crystal  symmetry  case  theory  remark  result
monoclinic Fe3Ni  P2/m, monoclinic  -  WC  -  average DOS within approximately ±0.4 eV of the Fermi level 1.023 states/eV per atom; degree of spin polarisation around EF -34.75 %; largest single-site spin moment (m_max) 2.536 Bohr magnetons
monoclinic AgMnO4(010) surface  P2_1/c, monoclinic  8.3 Å thick film  HSE12s  -  ionisation energy 7.51 eV
tetragonal Hf2CoGe2(100) surface  P4/mbm, tetragonal  9.3 Å thick film  DFT (PBEsol)  -  calculated bandgap 0.00 eV
Au3Ag4  -  (001) film, film thickness ~12 Å  TM  doubtful  average DOS within approximately ±0.2 eV of the Fermi level 0.251 states/eV per atom
tetragonal Fr2NiF4  I4/mmm, tetragonal  -  DFT (PBEsol)  -  E_f -2.23 eV atom⁻¹
hexagonal Zr2In  P6_3/mmc, hexagonal  -  DFT (PBEsol)  -  softest optical mode frequency at q = 0 (negative if unstable) 63.23 cm⁻¹
hexagonal UPt2Sn(11-20) surface  P6_3/mmc, hexagonal  10.3 Å thick film  DFT-LDA  -  work function φ 4.14 eV
monoclinic SrWO4  C2/c, monoclinic  Au-on-W substitution (Au_W), substituted fraction x = 1/4  DFT (r2SCAN)  -  calculated widest gap in the density of states around EF 1.618 eV; calculated highest occupied to lowest unoccupied eigenvalue gap 0.342 eV